First-principles data

| crystal | space group | system | theory | remark | result |
|---|---|---|---|---|---|
| Ga<sub>2</sub>EuS<sub>2</sub>Se<sub>2</sub> | No. 6 | -1.5% (001) biaxial strain | GGA-PBE | - | longest distance from Se to its first shell of neighbours 2.484 Å; strain normal to the (001) plane 0.774 % |
| Cd<sub>2</sub>PbSeTe<sub>2</sub> | No. 44 | - | r²SCAN | - | longest distance from Se to its first shell of neighbours 2.958 Å |
| SnSSe | Cc | +1.6% uniaxial strain along [010] | r²SCAN | - | longest distance from Se to its first shell of neighbours 2.542 Å; mean transverse strain -0.371 % |
| Zn<sub>3</sub>Cd<sub>3</sub>S<sub>5</sub>Se | No. 25 | pressurized to 12 GPa | GGA-PBEsol | - | longest distance from Se to its first shell of neighbours 2.582 Å; change in volume -10.23 % |
| TaMoSe4 | Cm | -2% biaxial strain in the (100) plane | PBE+D3(BJ) | - | longest distance from Se to its first shell of neighbours 2.563 Å; strain normal to the (100) plane 0.988 % |
| Zn<sub>7</sub>HgSe<sub>4</sub>S<sub>4</sub> | No. 6 | +1% (001) biaxial strain | GGA-PBE | - | longest distance from Se to its first shell of neighbours 2.663 Å; strain normal to the (001) plane -0.597 % |
| SnCdNa<sub>2</sub>Se<sub>4</sub> | No. 12 | -0.75% (010) biaxial strain | GGA-PBEsol | - | longest distance from Se to its first shell of neighbours 3.039 Å; strain normal to the (010) plane 0.454 % |
| FeKSSe | No. 9 | +2.4% (001) biaxial strain | GGA-PBE | not the ground state | longest distance from Se to its first shell of neighbours 2.345 Å; strain normal to the (001) plane -0.860 % |